Simulation summary

Crystal; Space group; Method; Calculated band gap [eV]
NiHfO3; R3c; HSE06; 5.21
Li6InN3; C2/m; G0W0 with spin-orbit coupling; 3.01
Ga2AlS4; R-3m; r²SCAN+rVV10; 1.90
BeSiAsP; Cc; G0W0 with spin-orbit coupling; 1.93